{"compound": "Ba3STe2", "space_group": "Immm, orthorhombic", "method": "r²SCAN+rVV10", "electron m* (∥ b) [m_e]": 0.35, "effective mass of electrons along the crystallographic a axis [m_e]": 0.46, "c-axis electron effective mass [m_e]": 0.53}
{"compound": "HgMnCl6", "space_group": "R-3m", "method": "r²SCAN+U+rVV10", "volume [Å^3/atom]": 35.1}
{"compound": "AsSe2Sn4Te", "space_group": "P2/m, monoclinic", "method": "r²SCAN+rVV10", "NN Sn–As separation [Å]": 2.93, "NN Sn–Se separation [Å]": 2.93, "NN Sn–Te separation [Å]": 3.06}
{"compound": "Ca7Ag2Au2", "space_group": "Imm2", "method": "r2SCAN meta-GGA", "average net Bader charge per Ca atom [e]": 1.28, "average net Bader charge per Ag atom [e]": -2.26, "average net Bader charge per Au atom [e]": -2.23}